First-principles data

baddeleyite-type HfO2, La substitutional on Hf (LaHf), charge +2, spin 3/2, about C1 symmetry, nucleus: Hf with 7 O at 2.00 to 2.31 Å, 7.45 Å from the atom with the most spin; r²SCAN on HSE06 geometries (remark: a lower, rearranged state exists; the isotropic part lacks core polarization); isotropic hyperfine coupling constant of ¹⁷⁷Hf -6.69 MHz; ¹⁷⁷Hf anisotropic hyperfine parameter b (A∥ = a + 2b) 0.41 MHz